Relaxed structures from a DFT study of a proton bound to O at the 180° domain wall on (110) in polar orthorhombic (Pca21) Hf0.5Zr0.5O2

They can include metastable forms and reference structures, such as a clean host or a free molecule. Learned potentials proposed many of the starting structures, and made any amorphous part.

The defect with the wall at one place (HHf36O144Zr36, charge +1), relaxed in r2SCAN+rVV10:
217
Lattice="10.1258 0 0 5.0629 7.2776 0 0.0004 -2.2373 32.5797" pbc="T T T"
O 2.264 2.009 0.033
O 7.326 2.009 0.033
Zr 7.715 3.935 0.721
Zr 12.779 3.935 0.721
Zr 2.465 0.148 0.833
Zr 7.528 0.148 0.833
O 4.628 2.896 1.022
O 9.691 2.896 1.023
O 6.356 5.623 1.015
O 11.419 5.623 1.015
O 8.897 5.661 1.107
O 13.96 5.661 1.106
O 3.798 0.577 2.451
O 8.861 0.577 2.451
O 7.036 3.268 2.52
O 12.099 3.268 2.52
O 1.256 0.604 2.628
O 6.319 0.605 2.628
Hf 5.081 6.09 2.743
Hf 10.143 6.09 2.743
Hf 5.107 2.311 2.897
Hf 10.17 2.311 2.897
O 4.473 4.25 3.397
O 9.536 4.25 3.397
O 6.965 5.75 3.755
O 12.027 5.75 3.755
Zr 2.565 0.454 4.322
Zr 7.628 0.454 4.322
Zr 7.641 3.968 4.446
Zr 12.704 3.969 4.446
O 3.845 2.12 4.624
O 8.907 2.12 4.624
O 6.361 2.246 4.715
O 11.425 2.246 4.715
O 9.477 6.651 4.655
O 14.54 6.651 4.655
O 6.938 -0.15 6.141
O 1.875 -0.15 6.141
O 3.841 4.307 6.127
O 8.904 4.307 6.127
O 6.357 4.422 6.233
O 11.419 4.422 6.233
Hf 5.094 2.59 6.371
Hf 10.157 2.59 6.371
Hf 5.095 6.1 6.499
Hf 10.158 6.1 6.499
O 4.421 0.77 7
O 9.484 0.77 7
O 6.934 2.273 7.425
O 11.997 2.273 7.425
Zr 7.625 4.238 7.954
Zr 12.688 4.239 7.954
Zr 2.565 0.481 8.072
Zr 7.627 0.482 8.072
O 8.904 5.916 8.228
O 13.967 5.915 8.229
O 4.407 3.151 8.308
O 9.47 3.151 8.306
O 6.355 6.038 8.342
O 11.418 6.04 8.342
O 3.831 0.808 9.763
O 8.893 0.808 9.762
O 6.93 3.646 9.783
O 11.994 3.649 9.783
O 1.285 0.934 9.864
O 6.348 0.935 9.867
Hf 5.092 6.378 9.995
Hf 10.155 6.377 9.997
Hf 5.091 2.613 10.134
Hf 10.154 2.612 10.132
O 4.416 4.567 10.636
O 9.477 4.567 10.632
O 6.93 6.07 11.058
O 11.996 6.069 11.055
Zr 2.559 0.751 11.579
Zr 7.62 0.75 11.579
Zr 7.623 4.27 11.702
Zr 12.687 4.269 11.704
O 4.407 -0.328 11.948
O 9.469 -0.33 11.946
O 3.841 2.428 11.868
O 8.903 2.425 11.863
O 6.354 2.541 11.983
O 11.421 2.538 11.974
O 1.871 0.149 13.43
O 6.93 0.14 13.428
O 8.894 4.594 13.386
O 13.959 4.597 13.402
O 6.348 4.73 13.475
O 11.41 4.729 13.465
Hf 5.103 2.9 13.634
Hf 10.166 2.891 13.626
Hf 5.085 -0.891 13.76
Hf 10.152 -0.883 13.756
O 4.455 1.096 14.312
O 9.508 1.087 14.306
O 12.065 2.592 14.647
O 6.981 2.585 14.654
Zr 7.627 4.534 15.198
Zr 12.679 4.54 15.201
Zr 2.551 0.769 15.316
Zr 7.585 0.759 15.312
O 3.797 -1.036 15.456
O 8.862 -1.031 15.468
O 9.595 3.547 15.562
O 4.535 3.568 15.615
O 1.253 -0.997 15.652
O 6.307 -1.022 15.653
O 6.332 1.157 16.98
O 11.397 1.2 16.97
O 3.823 1.218 17.091
O 8.871 1.255 17.066
O 7.184 3.864 17.058
O 12.211 3.895 17.066
Hf 4.969 -0.586 17.25
Hf 10.052 -0.45 17.18
Hf 5.196 2.829 17.363
Hf 10.233 2.921 17.37
O 9.907 4.829 18.04
O 4.953 4.879 18.05
O 2.931 -0.864 18.154
O 8.02 -0.877 18.156
Zr 7.589 1.047 18.838
Zr 2.523 1.067 18.834
Zr 7.815 4.54 18.935
Zr 12.734 4.559 18.974
H 5.297 5.032 18.953
O 5.627 0.013 19.131
O 10.661 0.013 19.109
O 8.947 2.745 19.117
O 3.869 2.816 19.076
O 6.389 2.778 19.207
O 11.449 2.775 19.228
O 6.379 4.99 20.473
O 3.213 0.424 20.618
O 8.261 0.409 20.636
O 11.459 4.973 20.569
O 8.95 5.01 20.749
O 14.014 5.017 20.704
Hf 5.13 3.184 20.871
Hf 10.194 3.204 20.874
Hf 5.113 -0.561 21.014
Hf 10.17 -0.538 21.019
O 5.753 1.37 21.509
O 10.818 1.375 21.503
O 3.255 2.874 21.843
O 8.309 2.87 21.854
Zr 7.652 4.85 22.45
Zr 12.726 4.854 22.447
Zr 2.591 1.091 22.578
Zr 7.651 1.089 22.583
O 1.324 -0.753 22.708
O 6.386 -0.754 22.725
O 5.802 3.788 22.74
O 3.866 -0.622 22.817
O 8.934 -0.631 22.819
O 10.88 3.768 22.764
O 6.381 1.438 24.231
O 11.447 1.427 24.232
O 8.362 4.261 24.231
O 13.424 4.256 24.237
O 3.866 1.553 24.332
O 8.93 1.551 24.335
Hf 5.131 -0.288 24.497
Hf 10.194 -0.289 24.5
Hf 5.137 3.224 24.623
Hf 10.203 3.221 24.624
O 5.817 5.172 25.083
O 10.872 5.172 25.095
O 3.285 -0.598 25.516
O 8.348 -0.599 25.516
Zr 2.608 1.36 26.083
Zr 7.669 1.361 26.084
Zr 7.673 4.88 26.2
Zr 12.733 4.88 26.199
O 6.397 3.045 26.33
O 11.461 3.042 26.332
O 5.817 0.286 26.412
O 10.88 0.282 26.413
O 3.885 3.158 26.43
O 8.944 3.16 26.432
O 6.397 5.216 27.85
O 3.31 0.764 27.9
O 8.373 0.764 27.9
O 11.46 5.216 27.851
O 8.945 5.348 27.935
O 14.008 5.348 27.934
Hf 5.131 3.503 28.125
Hf 10.193 3.503 28.125
Hf 5.15 -0.268 28.258
Hf 10.212 -0.269 28.259
O 5.801 1.701 28.756
O 10.863 1.701 28.757
O 8.31 3.2 29.11
O 13.372 3.2 29.108
Zr 7.677 5.151 29.678
Zr 12.739 5.15 29.678
Zr 2.643 1.38 29.83
Zr 7.706 1.38 29.831
O 1.389 -0.415 29.93
O 6.452 -0.415 29.93
O 5.72 4.154 30.033
O 10.784 4.154 30.033
O 3.939 -0.392 30.122
O 9.002 -0.392 30.122
O 3.907 1.808 31.453
O 8.97 1.808 31.454
O 8.158 4.512 31.528
O 13.221 4.512 31.527
O 6.418 1.856 31.551
O 11.481 1.855 31.552
Hf 5.269 0.051 31.734
Hf 10.332 0.051 31.734
Hf 5.069 3.53 31.861
Hf 10.132 3.53 31.861
O 0.374 -1.824 32.479
O 5.437 -1.824 32.478

The defect with the wall at one place (HHf36O144Zr36, charge +1), relaxed in r2SCAN+rVV10:
217
Lattice="10.1258 0 0 5.0629 7.2776 0 0.0004 -2.2373 32.5797" pbc="T T T"
O 2.263 2.008 0.034
O 7.325 2.008 0.034
Zr 7.714 3.933 0.721
Zr 12.777 3.933 0.722
Zr 2.464 0.147 0.833
Zr 7.527 0.147 0.833
O 4.628 2.896 1.024
O 9.691 2.895 1.024
O 6.356 5.622 1.015
O 11.419 5.622 1.015
O 8.896 5.659 1.108
O 13.959 5.659 1.108
O 3.799 0.575 2.452
O 8.862 0.575 2.452
O 7.037 3.267 2.521
O 12.1 3.267 2.521
O 1.258 0.603 2.629
O 6.321 0.603 2.629
Hf 5.082 6.089 2.743
Hf 10.145 6.089 2.743
Hf 5.109 2.31 2.897
Hf 10.172 2.31 2.897
O 4.475 4.249 3.398
O 9.538 4.249 3.398
O 6.966 5.748 3.756
O 12.029 5.748 3.756
Zr 2.567 0.453 4.321
Zr 7.63 0.453 4.322
Zr 7.645 3.967 4.446
Zr 12.708 3.967 4.446
O 3.848 2.118 4.624
O 8.911 2.118 4.624
O 6.365 2.245 4.715
O 11.428 2.245 4.715
O 9.48 6.649 4.655
O 14.542 6.648 4.655
O 1.88 -0.151 6.141
O 6.943 -0.151 6.141
O 3.846 4.304 6.128
O 8.909 4.304 6.128
O 6.362 4.42 6.234
O 11.425 4.42 6.234
Hf 5.1 2.588 6.371
Hf 10.162 2.588 6.371
Hf 5.101 6.098 6.498
Hf 10.164 6.098 6.498
O 4.427 0.768 6.999
O 9.49 0.768 6.999
O 6.939 2.27 7.427
O 12.003 2.271 7.426
Zr 7.632 4.236 7.955
Zr 12.695 4.237 7.955
Zr 2.573 0.479 8.071
Zr 7.636 0.48 8.072
O 8.912 5.913 8.228
O 13.975 5.912 8.229
O 4.416 3.15 8.309
O 9.477 3.148 8.307
O 6.364 6.035 8.342
O 11.427 6.037 8.342
O 3.843 0.807 9.758
O 8.905 0.805 9.759
O 6.939 3.642 9.786
O 12.003 3.646 9.785
O 1.295 0.93 9.867
O 6.358 0.932 9.872
Hf 5.1 6.375 9.995
Hf 10.163 6.375 9.996
Hf 5.102 2.611 10.133
Hf 10.165 2.61 10.13
O 4.422 4.564 10.638
O 9.482 4.562 10.631
O 6.934 6.061 11.062
O 11.998 6.061 11.061
Zr 7.633 0.748 11.58
Zr 2.571 0.751 11.577
Zr 7.635 4.271 11.705
Zr 12.698 4.27 11.706
O 4.414 -0.339 11.941
O 9.479 -0.34 11.941
O 3.851 2.429 11.869
O 8.914 2.422 11.863
O 6.364 2.548 11.992
O 11.43 2.547 11.979
O 6.952 0.147 13.416
O 1.882 0.16 13.407
O 8.902 4.588 13.393
O 13.965 4.601 13.415
O 6.359 4.719 13.513
O 11.419 4.716 13.498
Hf 5.104 2.9 13.634
Hf 10.165 2.885 13.625
Hf 5.105 -0.89 13.756
Hf 10.168 -0.879 13.758
O 4.445 1.081 14.271
O 9.494 1.068 14.277
O 6.933 2.573 14.707
O 12.017 2.582 14.687
Zr 7.636 4.533 15.229
Zr 12.684 4.532 15.226
Zr 2.6 0.785 15.312
Zr 7.627 0.769 15.322
O 8.925 6.204 15.489
O 13.992 6.208 15.541
O 6.373 -0.961 15.605
O 1.325 -0.934 15.592
O 4.416 3.478 15.629
O 9.493 3.468 15.573
O 3.853 1.082 17.014
O 8.902 1.152 17.007
O 6.369 1.199 17.11
O 11.43 1.258 17.088
O 6.941 3.915 17.067
O 12.003 3.939 17.079
Hf 10.21 -0.467 17.192
Hf 5.114 -0.625 17.27
Hf 5.125 2.807 17.39
Hf 10.139 2.917 17.402
O 9.519 4.864 17.948
O 4.532 4.914 18.002
O 1.933 -0.906 18.262
O 6.992 -0.935 18.297
Zr 2.573 1.022 18.851
Zr 7.635 1.013 18.86
H 4.864 5.073 18.904
Zr 7.601 4.537 18.981
Zr 12.549 4.502 19.033
O 8.838 2.745 19.093
O 3.777 2.78 19.05
O 4.513 0.043 19.201
O 9.597 0.019 19.173
O 11.334 2.749 19.302
O 6.285 2.755 19.281
O 6.28 4.976 20.558
O 11.344 4.954 20.632
O 2.068 0.405 20.698
O 7.136 0.381 20.697
O 8.846 5.017 20.728
O 13.918 5.022 20.672
Hf 4.952 3.192 20.908
Hf 9.987 3.207 20.913
Hf 5.142 -0.589 21.036
Hf 10.213 -0.567 21.046
O 4.8 1.333 21.649
O 9.829 1.338 21.642
O 7.935 2.928 21.771
O 13.04 2.933 21.758
Zr 7.553 4.854 22.479
Zr 12.632 4.851 22.478
Zr 2.694 1.073 22.596
Zr 7.744 1.064 22.595
O 1.315 -0.69 22.841
O 3.855 -0.728 22.758
O 8.922 -0.741 22.754
O 5.584 3.832 22.753
O 10.667 3.797 22.767
O 6.38 -0.702 22.85
O 6.419 1.5 24.194
O 11.486 1.492 24.196
O 8.255 4.193 24.248
O 13.313 4.186 24.254
O 3.901 1.525 24.369
O 8.961 1.522 24.366
Hf 5.137 -0.274 24.504
Hf 10.201 -0.271 24.505
Hf 5.119 3.227 24.65
Hf 10.184 3.223 24.653
O 5.753 5.167 25.126
O 10.81 5.165 25.134
O 3.249 -0.607 25.486
O 8.312 -0.609 25.485
Zr 2.6 1.367 26.084
Zr 7.661 1.368 26.083
Zr 7.654 4.88 26.2
Zr 12.714 4.881 26.202
O 5.808 0.297 26.399
O 10.87 0.296 26.4
O 6.386 3.04 26.362
O 11.449 3.037 26.366
O 3.87 3.157 26.442
O 8.93 3.155 26.444
O 3.297 0.758 27.897
O 8.36 0.757 27.896
O 6.387 5.227 27.857
O 11.45 5.227 27.859
O 8.936 5.349 27.934
O 13.998 5.349 27.934
Hf 5.124 3.506 28.129
Hf 10.186 3.505 28.129
Hf 5.143 -0.267 28.259
Hf 10.206 -0.267 28.26
O 5.786 1.697 28.763
O 10.848 1.696 28.765
O 8.298 3.199 29.112
O 13.361 3.199 29.111
Zr 7.671 5.152 29.679
Zr 12.734 5.151 29.679
Zr 2.637 1.38 29.831
Zr 7.7 1.38 29.831
O 1.384 -0.416 29.933
O 6.446 -0.415 29.933
O 5.715 4.154 30.036
O 10.778 4.153 30.036
O 3.936 -0.392 30.119
O 8.999 -0.392 30.119
O 3.904 1.806 31.453
O 8.966 1.806 31.454
O 8.155 4.512 31.529
O 13.218 4.512 31.529
O 6.415 1.854 31.553
O 11.478 1.854 31.553
Hf 5.266 0.049 31.734
Hf 10.329 0.05 31.734
Hf 5.066 3.529 31.863
Hf 10.128 3.529 31.863
O 0.371 -1.824 32.48
O 5.434 -1.824 32.48
